Compound & Space group & Method & Hole mass (harmonic mean over directions) [m_e] \\
\hline
orthorhombic ordered BaZr$_{0.5}$Ti$_{0.5}$O$_{3}$ & Amm2 & GGA-PBE & 1.274 \\